We ran PBEsol on Si: the Si(001) surface with 1 As, 1 P and 4 H added, structure afcd83 and found that its energy referenced to the starting point is -0.66 eV.